Computed values

Nd2Ge2O7 (neodymium pyrogermanate) in Fd-3m | r²SCAN (remark: 4f levels left out) | calculated minimum direct energy gap 3.56 eV
BeHgTe8Zn6 in P-42m | r²SCAN+rVV10 | shear modulus μ 25 GPa | modulus of elasticity in tension 64 GPa
Al2Te3 (aluminum telluride) in Cc | HSE | calculated minimum direct energy gap 2.30 eV | calculated E_gap with SO coupling 2.01 eV [experiment: Al2Te3 (hexagonal, P63mc): band gap = 2.2 eV; Al2Te3 (phase not stated): band gap = 2.4 eV]
Cu2SeSiTe2(010) in Cmc21 | r²SCAN | specific surface energy 0.28 J/m2
Y7Co8O24 in Cm | r²SCAN | largest site-resolved magnetic moment 2.62 μB | magnetization 0.03 T | energy of the lowest non-ferromagnetic order relative to the ferromagnetic state -56 meV per magnetic atom
Ir2O6Pt in P42/mnm | r²SCAN | largest site-resolved magnetic moment 0.28 μB | magnetization 0.17 T | absolute value of the spin polarization at EF 16 % | energy of the lowest non-ferromagnetic order relative to the ferromagnetic state 4 meV per magnetic atom
Nb2Pt6B in I4/mcm | r²SCAN+rVV10 | ΔEf -0.35 eV per atom
KSc9Mg9B30 in P31m | r²SCAN+rVV10 | calculated band gap 0.00 eV
B38BaN38 in P-1 | r²SCAN+rVV10 | largest site-resolved magnetic moment 0.23 μB | magnetization 0.00 T | energy of the lowest non-ferromagnetic order relative to the ferromagnetic state -17 meV per magnetic atom
O6Sc2W(01-11) in P321 | r²SCAN | specific surface energy 1.09 J/m2
As2SeTe2 in R-3m | r²SCAN+D4 | V/N 26.8 Å^3/atom
H8Si12C4O23F2 in P1 | r²SCAN | calculated band gap 5.18 eV
Be49C17N10 in F-43m | r²SCAN | ΔEf -0.55 eV per atom
Na4Se4Sn in P-421c | the study of doping limits (r²SCAN+rVV10, against HSE06's band edges) | n-type doping limit below the CBM 0.01 eV
Cd15FNaTe31Zn16 in Cm | a learned potential, on a structure that the potential relaxed and DFT didn't | mean atomic volume of the structure optimised with a machine-learned potential and not with DFT 30.64 Å^3/atom | E_f (MLIP energy and geometry, not DFT-relaxed) -0.589 eV per atom | MLP-predicted formation energy with respect to competing phases for a structure relaxed by the MLP only, without DFT 45 meV per atom
SnS2 (tin disulfide) in Imma, (011) surface | r²SCAN+rVV10 | specific surface energy 0.30 J/m2
NaNbO2 in P63/mmc | HSE | calculated band gap 2.27 eV
Mg6Se7Te7TlZn7 in R3 | r²SCAN | net magnetic moment μ 0.00 μ_B/atom
K2SnO2 in P-1 | r²SCAN | mass density 3.49 g/cm³ | energy above the lowest-energy combination of other phases -9 meV per atom | cohesion energy 3.67 eV per atom
F20H7LiN4Sc8 in P1 | r²SCAN | ΔEf -3.08 eV per atom
Be3SeS2 in Cmc21, interstitial H | r²SCAN, against HSE06's band edges | defect donor level below the conduction band edge 2.55 eV | acceptor ionization energy ΔEA from the valence band edge 1.23 eV | min(ET − EV, EC − ET) for the deepest defect level 1.23 eV | defect formation energy of interstitial hydrogen in the +1 charge state for EF at the top of the valence band 1.50 eV
Dy31SbO48 in R3 | r²SCAN | shear modulus μ 65 GPa | modulus of elasticity in tension 171 GPa
brannerite-type manganese metavanadate in C2/m | r²SCAN+U (remark: the magnetic order is undecided) | largest site-resolved magnetic moment 4.10 μB | magnetization 0.57 T | energy of the lowest non-ferromagnetic order relative to the ferromagnetic state 0.0 meV per magnetic atom
Bi2C2O13Rb4Si2 in C2 | r²SCAN+rVV10 | mass density 4.95 g/cm³ | energy above the lowest-energy combination of other phases 13 meV per atom | cohesion energy 5.15 eV per atom